Simulation summary

1. MgTe [Fm$\bar{3}$m]: DFT (PBEsol) energy of formation -0.83 eV/atom; vs experiment: MgTe (wurtzite, P63mc): formation enthalpy = -209.3 kJ/mol (298 K)
2. Ga$_2$InSeTe$_2$ [Cm]: r2SCAN+D3(BJ) energy of formation -0.48 eV/atom
3. Au$_4$HfSc [P4/mmm]: DFT (PBEsol) energy of formation -0.75 eV/atom
4. CdMg$_2$SeTe$_2$ [I$\bar{4}$m2]: DFT (PBEsol) energy of formation -0.79 eV/atom
5. As$_4$B$_3$In [P$\bar{4}$m2]: BEEF-vdW energy of formation 0.17 eV/atom
6. MgTi2C [R-3m]: DFT (PBEsol) energy of formation -0.53 eV/atom
7. Br$_4$Cl$_2$HfIn$_2$ [C2/m]: rev-vdW-DF2 energy of formation -1.47 eV/atom
8. AgIn$_5$S$_4$Se$_4$ [P$\bar{4}$2m]: DFT (PBEsol) energy of formation -0.49 eV/atom
9. BKS$_4$Si [I$\bar{4}$]: DFT (LDA) energy of formation -0.78 eV/atom
10. Cu$_2$MoTi$_3$ [P4/mmm]: DFT (r2SCAN) energy of formation -0.09 eV/atom
11. CN$_2$Nb$_3$ [Cm]: DFT (PBEsol) energy of formation -0.99 eV/atom
12. HfPd2O6 [P-31m]: r2SCAN+rVV10 energy of formation -1.58 eV/atom
13. AlAsBiIn [P222$_1$]: DFT (PBEsol) energy of formation -0.06 eV/atom
14. O$_2$S$_2$SnSr$_2$ [C2/m]: DFT (PBEsol) energy of formation -1.99 eV/atom
15. BrO$_6$PtRb [P312]: DFT (LDA) (remark: doubtful: it includes the strain energy of another functional's geometry) energy of formation -0.70 eV/atom
16. Ga$_2$MgSe$_4$ [P$\bar{4}$2m]: hybrid DFT (HSE06) energy of formation -0.91 eV/atom